Simulation summary

Ni5Na4O10 (2-21) (P-1, No. 2); r²SCAN+U; ionization energy 4.93 eV
Tl6Te3S (P21/c), (010) surface; r²SCAN; ionization energy 4.51 eV
AlIn2P3 (116) (I-4m2, No. 119); r²SCAN+rVV10; ionization energy 5.63 eV
α-MnMoO4 (C2/m), (110) surface; r²SCAN+U+rVV10; ionization energy 5.85 eV
Na2BaTa2O7 (I4/mmm), (001) surface; r²SCAN; ionization energy 5.42 eV
In2Te5 (20-1) (C2/m, No. 12); r²SCAN+rVV10; ionization energy 5.15 eV
In3BiS6 (10-1) (P21/m, No. 11); r²SCAN+rVV10; ionization energy 6.34 eV
Al2MgS4 (0001) (P-3m1, No. 164); r²SCAN+rVV10; ionization energy 5.61 eV
palmierite-type V2Sr3O8 (0001); r²SCAN; ionization energy 4.55 eV
ordered AgIn0.5Ga0.5O2 (111) (C2/m, No. 12); r²SCAN; ionization energy 5.40 eV
cubic Mg3As2 (111) (Ia-3, No. 206); r²SCAN+rVV10; ionization energy 4.51 eV
MgZn3O4 (Pmn21), (010) surface; r²SCAN; ionization energy 6.16 eV
Sr3IrO6 (P21/c), (111) surface; r²SCAN+rVV10; ionization energy 4.41 eV
AgCd2GaS4 (I-42m), (102) surface; r²SCAN; ionization energy 5.94 eV
InAlTe3 (Cc), (010) surface; r²SCAN; ionization energy 5.35 eV
PtVO4 (I41md), (100) surface; r²SCAN+U+rVV10; ionization energy 6.59 eV